Formula; Space group; Case; Method; Remark; ω_max(Γ) [cm⁻¹]
Zn₂Co₂Ge; P-3m1, #164; uniaxial strain ε = -0.8% along [11-20]; HSE06 hybrid DFT; without LO-TO splitting; 296
MgBaH₂O₂At₂; Cm, #8; -; r2SCAN meta-GGA; without LO-TO splitting; 3707
MgIn2Se4; P-42m; -; DFT (PBEsol); without LO-TO splitting; 292
TaLaBa₂O₆; C2/m, #12; -; DFT (PBEsol); without LO-TO splitting; 771
LaRhNiZn; R3m; -; PET-OMat-S (machine-learned potential); without LO-TO splitting; 231
CsKLi2ZrSe4; P2; -3% uniaxial strain along [100]; DFT (PBEsol); without LO-TO splitting; 439
Zr3TaC2N2; R-3m; +3% biaxial strain in the (0001) plane; r2SCAN meta-GGA; without LO-TO splitting; 628
AlNiCo₂; P4/mmm, #123; -; r2SCAN meta-GGA; without LO-TO splitting; 354
Al₇P₅As₂; R3m, #160; -; DFT (PBEsol); without LO-TO splitting; 470
MgAuCsTe₂; Cmme, #67; -3% (010) biaxial strain; SevenNet-0 (machine-learned potential); without LO-TO splitting; 246
Ag₄Ti₃Sc; I4mm, #107; using the Zr₃ScAg₄ cell parameters; DFT (PBEsol); without LO-TO splitting; 234
Pd3In; Pm-3m; +0.75% biaxial strain in the (111) plane; HSE06 hybrid DFT; without LO-TO splitting; 191
RbNaTe; F-43m, #216; -; DFT (PBEsol); "doubtful; without LO-TO splitting"; 111
TaGaBa₂O₆; Fm-3m, #225; -; DFT (PBEsol); without LO-TO splitting; 787
CrB-type YGe; -; -1.6% (001) biaxial strain; PET-OMAD-S (machine-learned potential); without LO-TO splitting; 213
BaZnO2; P3121; -1.2% uniaxial strain along [0001]; DFT (PBEsol); without LO-TO splitting; 617
CuNi; Pm-3m, #221; -; PET-OMat-S (machine-learned potential); without LO-TO splitting; 265
VRh3; Pm-3m; +0.75% uniaxial strain along [111]; r2SCAN meta-GGA; without LO-TO splitting; 236
AlVSc₂N; P4/mmm, #123; -; MACE-MPA-0 (machine-learned potential); without LO-TO splitting; 469
Sn₂AuAg; P4/mmm, #123; using the AgInSn₂ cell parameters; HSEsol; without LO-TO splitting; 78
Hg2SnSiAs4; I-4; -; DFT-LDA; without LO-TO splitting; 365
Bi2Si2O7; C2/m; at 3 GPa; r2SCAN+D3(BJ)-ATM; without LO-TO splitting; 1045
Al₃CuZr₃Si₂; P-62m, #189; -; DFT (PBEsol); without LO-TO splitting; 369
K2ZrTeO6; Fm-3m; -; LDA+U; without LO-TO splitting; 848